Computed values

Fe-Co-Pd compound Fe4Co5Pd in Cmmm
functional: DFT-PBEsol
total magnetic moment per atom: 1.94 Bohr magnetons per atom

BiMnCrO6 in P42nm
functional: PBE+U
total magnetic moment per atom: 0.00 Bohr magnetons per atom